Calculated properties

crystal, symmetry, theory, result
MoSb3Ti, "P-4c2, #116", r²SCAN, density 8.02 g/cm³; energy above competing phases 104 meV/atom; cohesive energy 3.74 eV/atom; states at Fermi level 0.60 per eV per atom
Li2C6H2O4·2H2O, "C2/m, #12", r²SCAN, density 1.74 g/cm³; energy above competing phases 170 meV/atom; cohesive energy 4.90 eV/atom
AlK4NaP2, "Ibam, #72", r²SCAN, density 1.55 g/cm³; energy above competing phases 54 meV/atom; cohesive energy 2.33 eV/atom; states at Fermi level 0.26 per eV per atom
YBiB15C11N15H26Te3, "P1, #1", r2SCAN+rVV10, density 2.73 g/cm³; energy above competing phases 21 meV/atom; cohesive energy 5.27 eV/atom
Hg2P2SeSn, "I-4m2, #119", r²SCAN, density 6.84 g/cm³; energy above competing phases 80 meV/atom; cohesive energy 2.33 eV/atom; states at Fermi level 0.01 per eV per atom
C6GeTh, "P63mc, #186", GGA-PBEsol, density 3.28 g/cm³; energy above competing phases 1097 meV/atom
Al6Pd2Pt, "P-3m1, #164", r²SCAN, density 6.14 g/cm³; energy above competing phases 30 meV/atom; cohesive energy 4.68 eV/atom; states at Fermi level 0.37 per eV per atom
Nb6PbTaZr2, "P4/mmm, #123", GGA-PBEsol, density 9.86 g/cm³; states at Fermi level 1.12 per eV per atom
Pd8H7, Fm-3m, r²SCAN, density 10.49 g/cm³; energy above competing phases 46 meV/atom; cohesive energy 3.33 eV/atom; states at Fermi level 0.23 per eV per atom
AsIn2PSr, "P-3m1, #164", r2SCAN+rVV10, density 5.19 g/cm³; energy above competing phases 5 meV/atom; cohesive energy 3.55 eV/atom
Ni2S3Te, "P4332, #212", r2SCAN+rVV10, density 5.18 g/cm³; energy above competing phases 125 meV/atom; cohesive energy 3.88 eV/atom; states at Fermi level 0.43 per eV per atom
ZnRh2O4, Fd-3m, r²SCAN, density 7.20 g/cm³; energy above competing phases -37 meV/atom; cohesive energy 4.53 eV/atom